| Formula | Space group | Case | Functional | Remark | Base-10 logarithm of the number of vacancies per host atom needed to bind half of the phosphorus atoms at 100 °C | Base-10 logarithm of the number of vacancies per host atom needed to bind half of the phosphorus atoms at 400 °C | Base-10 logarithm of the number of vacancies per host atom needed to bind half of the phosphorus atoms at 800 °C |
|---|---|---|---|---|---|---|---|
| Ru2Al3 | I4/mmm | V_Ru–P complex | DFT-r2SCAN | not checked against measurements | -60.3 | -33.7 | -21.5 |
| TiAl3 | I4/mmm | V_Ti–P complex | r²SCAN+rVV10 on rescaled r²SCAN geometries | not checked against measurements | -32.2 | -18.5 | -12.1 |
| TiSi2 | Cmcm | P trapped at a vacancy of Si, the lowest of the inequivalent Si sites | r²SCAN+rVV10 on rescaled r²SCAN geometries | not checked against measurements; the lowest interstitial has a host atom off its site, which may take a high barrier to reach; in the undisturbed crystal it would dissolve less, bind to vacancies more strongly and perhaps move faster | -72.3 | -40.0 | -25.0 |
| CoSi | P213 | P trapped at a vacancy of Si | DFT-r2SCAN | not checked against measurements | -110.0 | -61.0 | -38.3 |
| Ti2AlC | P63/mmc | V_C–P complex | PBEsol on rescaled r²SCAN geometries | not checked against measurements | -22.4 | -12.3 | -7.6 |
| TaSi2 | P6222 | P trapped at a vacancy of Ta | RPBE on rescaled r²SCAN geometries | not checked against measurements | -41.4 | -23.6 | -15.3 |
| NbAl3 | I4/mmm | V_Al–P complex, energetically most favorable Al site | r²SCAN+rVV10 on rescaled r²SCAN geometries | not checked against measurements; includes the vacancy's move to another kind of site | -81.1 | -45.2 | -28.6 |
| OsAl | Pm-3m | P trapped at a vacancy of Os | DFT-r2SCAN | not checked against measurements | -67.3 | -38.0 | -24.4 |